Computed values

La<sub>2</sub>NiN<sub>3</sub> (Immm) | DFT (r2SCAN) (remark: metallic, and in good metals electrons carry most of the heat) | B/G 1.88 | longitudinal sound velocity v<sub>L</sub> 6.12 km/s | transverse sound velocity 3.41 km/s | average elastic wave velocity v<sub>m</sub> 3.80 km/s | Debye temperature θ<sub>D</sub> 461 K | minimum phonon thermal conductivity 1.2 W/m-K
CuAuZn<sub>2</sub> (Pmmn) | DFT (r2SCAN) | calculated SOC-corrected band gap 0.00 eV